Compound	Symmetry	Theory	Remark	Result
orthorhombic carborundum	Iba2, no. 45	DFT-PBEsol	doubtful: it includes the strain energy of another functional's geometry	ΔH_mix from the Ia-3 end members Si and C -17.39 meV/atom
hexagonal CsZnBr3	P6_3/mmc, no. 194	RPBE	-	directional harmonic mean hole mass ⟨1/m_h*⟩⁻¹ 1.786 m₀; G_H 6.53 GPa; Hill-averaged Young's modulus 17.16 GPa; elastic modulus C11 25.15 GPa; elastic modulus C12 10.26 GPa; elastic modulus C13 6.84 GPa